[the study of a defect (r2SCAN+rVV10, along one configuration coordinate)] magnesium cadmium telluride (MgCd3Te4) [P-43m], Na_Cd defect: total Huang-Rhys (HR) factor of the defect centre = 15.5, acceptor-related photoluminescence bandwidth (room temperature) = 0.29 eV
[the study of a defect (r2SCAN+rVV10, along one configuration coordinate)] AgP15 [P-1], Si on P's site: total Huang-Rhys (HR) factor of the defect centre = 4.2, acceptor-related photoluminescence bandwidth (room temperature) = 0.21 eV
[the study of a defect (r2SCAN, along one configuration coordinate)] tetragonal YOF [P4/nmm], N on O's site: total Huang-Rhys (HR) factor of the defect centre = 28.7, acceptor-related photoluminescence bandwidth (room temperature) = 0.734 eV
[the study of a defect (r2SCAN, along one configuration coordinate)] CdZnSi2P4 [I-4], Ag_Cd defect: total Huang-Rhys (HR) factor of the defect centre = 3.3, acceptor-related photoluminescence bandwidth (room temperature) = 0.21 eV